Simulation summary

When Sc4SnC2Se in P-6m2 is calculated with RPA@r2SCAN, the formation energy from the elements is -1.08 eV atom⁻¹. We ran r²SCAN on orthorhombic gadolinium cobalt germanide (GdCoGe3) in Pmn2_1 and found that its Poisson's ratio from the Hill-averaged bulk and shear moduli is 0.250, its polycrystalline P-wave velocity is 4.777 km s⁻¹, its polycrystalline transverse sound velocity is 2.759 km s⁻¹ and its elastic-constant Debye temperature TD is 347.2 K. We ran r²SCAN on orthorhombic Pd-Cu compound Pd5Cu in Cmmm ((001)-plane biaxial strain: +0.75%) and found that its N(E) within ~0.2 eV of EF is 1.268 states/eV per atom, its strain energy per atom is 0.606 meV/atom and its average of the two in-plane principal stresses (tension taken as positive) is 1.048 GPa. We ran HSE on triclinic CrGe2F6 in P-1 and found that its calculated energy band gap is 3.33 eV.